K<sub>2</sub>SnS<sub>4</sub> [C2/m, monoclinic]
functional: r2SCAN+rVV10
mean Bader basin volume (K): 22.4 Å³
mean Bader basin volume (Sn): 18.5 Å³
mean Bader basin volume (S): 34.6 Å³